the reaction HCHO* → HCO* + H* on Mo(110) precovered with 2.3 (Cp) per nm², 1.75 nm² cell by RPBE//rev-vdW-DF2 -> intrinsic activation energy of the surface step, from the adsorbed reactant 0.41 eV, reverse barrier referenced to the products adsorbed separately 0.72 eV
adsorbed Ru(acac)2(CO)2 → adsorbed Ru(CH3C(O)CHC(CH2)O)(acac)(CO)2 + adsorbed H on Ru(10-15) pre-covered by CO at 5.9 nm⁻², 1.69 nm² cell, acac: acetylacetonate by RPBE//rev-vdW-DF2 (remark: the reactant is unbound in this method, so this means little) -> intrinsic activation energy of the surface step, from the adsorbed reactant 1.27 eV
*CHOH → *COH + *H over Ir(100) by rev-vdW-DF2 (remark: this method missed its lab check) -> intrinsic activation energy of the surface step, from the adsorbed reactant 0.53 eV
the reaction Rh(MeCp)(chd)* → Rh(cyclo[CH2CHCHCHCHCH])(MeCp)* + H* on Rh(111) precovered with 10.2 H per nm², 1.57 nm² cell, chd: 1,3-cyclohexadiene by optB88-vdW//rev-vdW-DF2 (remark: the same calculation in rev-vdW-DF2 missed its lab check on clean surfaces' barriers) -> intrinsic activation energy of the surface step, from the adsorbed reactant 0.78 eV, change in transition-state energy from the clean surface, with both energies relative to the gas 0.13 eV